Simulation summary

formula & case & functional & remark & mean bond distance from O to its 2 nearest-neighbor cations at the surface the polarization points away from [Å] & ⟨q_Bader⟩ of O bound to 2 cations at the P− face [e] & mean bond distance from O to its 3 nearest-neighbor cations at the surface the polarization points away from [Å] & ⟨q_Bader⟩ of O bound to 3 cations at the P− face [e] & ⟨d(M–OH)⟩ for μ_2-OH on the P− face [Å] & mean Bader charge on OH bonded to 2 cations at the negative polar face [e] \\
\hline
freestanding (011)-oriented Hf0.5Zr0.5O2 thin film 8 cation layers thick, cut from the ferroelectric orthorhombic Pca2_1 phase & P ∥ c, alternating Hf/Zr planes, 1 × (NH2⁻ on the P+ face, H⁺ on the P− face) adsorbed per 37 Å² & r2SCAN+rVV10 & not checked against measurements & 2.06 & -1.31 & 2.12 & -1.31 & 2.21 & -0.71 \\